First-principles data

[LC-ωPBE-D3(BJ)/SMD//B3LYP-D4] the aqueous cleavage of the Si-N bond of Si(OH)3-NHSiH3 (a cluster model of silicon nitride) by HF with H3O⁺, 3 further explicit waters, etchant at 1 mol/L, its parts already together, associative path (remark: this method missed its lab check; ωB97M-V's Si-N barriers are far below those from measured etch rates): effective activation Gibbs energy at 25 °C (maximum rise above the lowest preceding minimum, reactants included) = 32.5 kJ mol⁻¹, log10 of the pseudo-first-order Eyring rate constant per bond in s⁻¹ at 25 °C and 1 mol/L preassociated etchant = 7.1
[r2SCAN+rVV10] H-terminated Si(001)-(2×1) with nonrebonded SB steps, reaction GeH4(g) + H* → GeH3* + H2(g) (exchange with a surface group; the molecule's Ge atom gives one of its own H atoms to the leaving group, and takes the surface's) at a surface Si atom at a step's edge, 4.73 nm² cell: d(Ge-Si) of the new bond, product = 2.39 Å, d(Ge-H) of the new bond, product = 1.52 Å